Computed values

- NiSi in Pnma, randomly placed Hf atoms on Si sites, 12.0 per 100 lattice sites, or 24% of the Si sites: GGA-PBEsol (remark: the lattice partly rebuilt itself on relaxing; a cell changed shape, which a film might not allow; not fully relaxed) minimum Hf–Hf nearest-neighbor distance 2.92 angstrom, d_min(Hf–Si) 2.62 angstrom, d_min(Hf–Ni) 2.43 angstrom, minimum Si–Si nearest-neighbor distance 2.40 angstrom, d_min(Si–Ni) 2.15 angstrom, minimum Ni–Ni nearest-neighbor distance 2.26 angstrom